Simulation summary

formula; space group; case; method; remark; formation energy E_f [eV]
rhombohedral LiNbF₆; R3̄; V(Li)⁰ center, 32-atom cell, from the pure elements; LAK; doubtful: it includes the strain energy of another functional's geometry; 8.90